Q: What does RPBE give for V solute at the Σ3 (111)[1-10] STGB in fcc Cu (Γ = 1/0.66 atoms/nm²) (remark: the same calculation in r2SCAN missed its lab check)?
A: The segregation energy from a substitutional site in bulk Cu (negative if bound) (most stable site) is 0.01 eV.